WC gives the (11-20) surface of MgCdZnTe3 (P3m1, No. 156) (6.8 Å film) a calculated E_g of 2.0 eV.

RPBE predicts that Cu2Ag2In3Sn (Pmm2) has a calculated E_g of 0.0 eV.